First-principles data

HSE06+rVV10 on r2SCAN+rVV10 geometries gives one Cu atom on free-standing monolayer h-BN with a single B vacancy (remark: the same calculation in r2SCAN+rVV10 missed its lab check) a binding energy (at its deepest site, against the free atom, positive if bound) of 6.08 eV, an energy relative to the free atom (at the transition state for passing through) of -5.36 eV, an energy relative to an adatom on the pristine sheet (at its deepest site) of -5.83 eV and an energy relative to an adatom on the pristine sheet (at the transition state for passing through) of -5.11 eV.
PBE0-D3(BJ)//ωB97X-D3(BJ) gives the gas-phase dissociative ionization e⁻ + YH(OEt)2 → Y(OEt)2 + H⁺ + 2 e⁻ (remark: not checked against measurements) a thermochemical threshold energy at 0 K of 16.37 eV.
r2SCAN+rVV10 gives one CH4 molecule in organosilica glass (SiCOH) with equimolar CH3 and Si (model composition Si$_{22}$C$_{22}$O$_{33}$H$_{66}$) (at one cell's bottleneck, centred 1.88 Å from the nearest atom of the undisturbed glass, closest contact H to H 2.06 Å) (remark: not checked against measurements; the glass is a bond-switching model; what the saddle joins is unconfirmed; the top is approximate, as no saddle converged) a barrier to permeation (highest point of the easiest path through the glass, relative to the free gas) of 0.28 eV, a barrier to diffusion (highest point of the easiest path through the glass, relative to the lowest site) of 0.56 eV and a zero-point correction to the barrier to permeation of 0.06 eV.
ωB97M-V//ωB97X-D3(BJ) gives the gas-phase dissociative electron attachment e⁻ + ZnF(acac) → ZnF⁻ + acac (acac: acetylacetonato) (remark: not checked against measurements) a thermochemical threshold energy at 0 K of 2.10 eV.
ωB97M-V//ωB97X-D3(BJ) predicts that gaseous MoH2Cl (name: chlorodihydridomolybdenum) (remark: not checked against measurements) has a vertical ionization energy of 8.97 eV, an adiabatic ionization energy (the cation is rearranged) of 8.04 eV, a vertical electron affinity of 1.19 eV, an adiabatic electron affinity of 1.96 eV and an anion vertical detachment energy of 2.59 eV.
r2SCAN+rVV10 predicts that a free-standing (110) slab of polar orthorhombic (Pca21) Hf$_{0.5}$Zr$_{0.5}$O$_{2}$ with 8 cation layers (polar axis c, Hf and Zr in alternate planes, bare) (remark: not checked against measurements; the k-mesh can miss a band edge) has an ionisation energy (mean of both faces) of 5.84 eV, an electron affinity (mean of both faces) of 1.82 eV and a calculated band gap (counting any surface states) of 4.02 eV.
r2SCAN+rVV10 gives SiH$_{2}$Cl$_{2}$ on an initially clean (100) surface of Si$_{0.5}$Ge$_{0.5}$ with tilted (buckled) dimers in a p(2×2) arrangement (coverage 0.82 per nm², intact) (remark: this method missed its lab check; one random arrangement of the alloy; at best metastable, as a reacted form is lower in r2SCAN+rVV10) an adsorption energy (negative if bound) of -0.45 eV.
DFT (PBEsol) predicts that interstitial O atom in a TiN(001)/amorphous ZrO$_{2}$/TiN(001) structure with 5.2 O/nm² added (1.9 Å from the electrode's outer plane at interface 1, 8.6×10¹³ per cm²) (remark: one site in one model; only its sign was checked against measurements) has a shift of the electron barrier (positive if the effective work function rises) of 0.07 eV.
B2GP-PLYP-D3(BJ)//ωB97X-D3(BJ) gives the gas-phase dissociative electron attachment e⁻ + AlMe2(CH2tBu) → AlMe2 + CH2tBu⁻ (remark: not checked against measurements) a thermochemical threshold energy at 0 K of 3.29 eV.
HSE06 on r2SCAN+rVV10 geometries predicts that Al$_{0.75}$Sc$_{0.25}$N in the NaCl (B1) structure containing 4.17% calcium and 4.17% zirconium on the metal sites (stress-free, one quasi-random Al32Sc12Zr2Ca2N48 cell) (remark: not checked against measurements) has a highest filled level relative to the wurtzite phase's (aligned at the anions) of 1.02 eV and a lowest empty level relative to the wurtzite phase's (aligned at the anions) of -0.70 eV.
B3LYP-D4/C-PCM with no outer waters gives the monoanion [SnCl$_{5}$(H$_{2}$O)]⁻ in water solution (octahedral, singlet) a O-H bond length of the most positive H of 0.974 Å, a zero-point energy of 78.2 kJ/mol and a coordination number of Sn of 6.
r2SCAN+rVV10 predicts that OH on the bare TiN(100) surface (coverage 0.86 per nm², intact) has a shortest bond from adsorbate O to surface Ti of 1.86 Å and a largest change in O-H bond length on adsorption of -0.014 Å.
rev-vdW-DF2//r2SCAN+rVV10 predicts that SiH2(NMe2)2 adsorbed on bare monoclinic HfO2(-111) (coverage 0.76 per nm², intact) (remark: not checked against measurements) has an adsorption energy (negative if bound) of -1.90 eV.
r2SCAN+rVV10 gives Zr-doped SrTiO$_{3}$ perovskite (7 Zr replacing Ti per 8 f.u.) (one quasi-random cell, stress-free, space group P-1) (remark: not checked against measurements) a share of O in the valence band edge of 0.96, a share of Ti in the conduction band edge of 0.67, a share of Zr in the conduction band edge of 0.23 and a share of O in the conduction band edge of 0.07.
r2SCAN meta-GGA predicts that a Ga atom (bonded to 5 O; 2.91 Å from the defect) at an O vacancy holding one H (charge -1; as H on metal; the missing O was bonded to 3 Ga; nearest metals Ga at 1.3 Å, Ga at 1.6 Å, Ga at 2.6 Å, Ga at 3.5 Å and Ga at 3.5 Å) in amorphous Ga2O3 (remark: such values missed their lab check; a learned potential made the glass; metals trap two of the electrons, and in HSE06 such forms are almost never as stable as charge +1) has a quadrupole coupling C_Q of ⁷¹Ga of 19.8 MHz and a field-gradient asymmetry η of 0.41.
r2SCAN + Boltzmann transport with a constant mean free path gives AuBe (P213) (r2SCAN structure) (remark: not checked against measurements) a transverse orbital magnetoresistance Δρ/ρ (averaged over three axes, with field times mean free path at 100 T nm) of 1.9 %, a transverse orbital magnetoresistance Δρ/ρ (averaged over three axes, with field times mean free path at 1000 T nm) of 61 %, a longitudinal orbital magnetoresistance Δρ/ρ (averaged over three axes, with field times mean free path at 100 T nm) of 0.90 % and a longitudinal orbital magnetoresistance Δρ/ρ (averaged over three axes, with field times mean free path at 1000 T nm) of 24 %.
HSE06 hybrid DFT predicts that oxygen vacancy in amorphous indium–gallium–zinc oxide (In:Ga:Zn atomic ratio 3:1:1) (168-atom sample no. 3, Fermi level at the conduction band minimum, against ½O2) (remark: a learned potential made the glass; not checked against measurements) has a formation energy at the most stable site (charge +2) of 1.70 eV and a formation energy at the most stable site (charge 0) of 2.18 eV.
r2SCAN meta-GGA gives the fluorine-on-oxygen substitutional defect in InGaZnO$_{4}$ (amorphous) (at an O site originally bonded to Zn at 1.96 Å, In at 2.03 Å, In at 2.08 Å, Fermi level at the conduction band minimum, against ½F2 and ½O2) (remark: a learned potential made the glass; not checked against measurements; one site in one model; the ion has left its site, so it's more like an interstitial near a neutral vacancy; includes a lasting rearrangement of the glass) a formation energy (charge -1) of -0.43 eV.
r2SCAN+rVV10//rev-vdW-DF2 gives the reaction SiH3SiH2* → SiH3* + SiH2* on Mo(110) (remark: the same calculation in rev-vdW-DF2 missed its lab check; the saddle is mainly another motion than the bond's breaking; further bonds break past the saddle) an activation barrier from the adsorbed reactant of 0.27 eV.
HSE06 hybrid DFT predicts that an N dangling bond (backed by three Ga) near the interface of HfO2 on GaN(0001) (1.3 Å into the GaN from interface 2, the N face, (000-1), of GaN against HfO2) (remark: one site in one model) has a net spin moment (charge state -1) of 0.00 μB, a length of the N atom's shortest bond, to Ga (charge state -1) of 1.848 Å and an intrinsic atomic orbital (IAO) charge of the N atom (charge state -1) of -0.93 e.
transition-state theory on HSE06-D3(BJ)//r2SCAN+rVV10 predicts that the reaction [C2H3O2]* + Ru(EtCp)(dmpd) → dmpd* + [C2H3O2]Ru(EtCp)* (Ru(EtCp)(dmpd) = (2,4-dimethylpentadienyl)(ethylcyclopentadienyl)ruthenium) at a full inhibitor layer of acetic acid (bound by AcOH + OH* → C2H3O2* + H2O; 3.4 per nm²) on amorphous SiO2 with 4.1 OH per nm² (1.45 nm² cell, gas at 10 Pa) (remark: not checked against measurements; a higher saddle may lie on the way; crowded by its periodic images; from a constrained structure, not a true saddle; one patch of a glass that a learned potential made; the slab has a lower form; with estimated vibrations) has a log10 of the rate constant of the reaction from the adsorbed state in s⁻¹ (250 °C) of -16.6.
RPBE on r2SCAN geometries gives the recoil ejection of F from the surface of fluorinated α-Al2O3(0001), with 5.1 terminal F and 5.1 bridging F per nm² (kick along the outward normal to the F atom, which has 1 F-Al bond to the surface and is outermost, 1.37 nm² cell at 0 K) (remark: not checked against measurements) a frozen-atom removal energy (to take neutral F far away with every atom frozen) of 6.73 eV.
optB88-vdW//r2SCAN+rVV10 gives the reaction N-H* + Hf(NMe2)4 → N-Hf(NMe2)3* + HNMe2 (Hf(NMe2)4 = tetrakis(dimethylamido)hafnium) at a full inhibitor layer of butylamine (bound by BuNH2 → C4H11N*; 1.7 per nm²) on a-Si$_{3}$N$_{4}$ with 4.3 NH$_{2}$/nm² and 4.3 NH/nm² (1.16 nm² cell) (remark: not checked against measurements; its edge-sharing tetrahedra may be unusually reactive; one patch of a glass that a learned potential made; the reference layer relaxed to a lower form; the slab has a lower form) a transition-state energy (relative to the separated reactants) of -0.94 eV, an activation barrier (from the adsorbed state) of 0.46 eV, a shift of the transition-state energy by the inhibitor (inhibited less uninhibited surface, each at its best site) of 0.00 eV, a reaction energy (from the separated reactants to the adsorbed products) of -1.61 eV and a reaction energy (from the separated reactants to the separated products) of -1.19 eV.
ωB97M(2)//PBE0-D3(BJ) predicts that the gas-phase reaction Al(CH2CHCH2)(C2H5)2 → Al(C2H5)2 + CH2CHCH2 (remark: not checked against measurements) has a reaction enthalpy at 298 K of 294.6 kJ/mol.